With r²SCAN+rVV10, we obtain for a neutral Bi vacancy in SrBiAs (Cmcm) (30-atom cell) (remark: doubtful: the cells may differ in a second way, such as a distortion that only some of them made, so their differences needn't come from the stated change) a DOS near EF (about ±0.4 eV) of 0.367 states/eV per atom.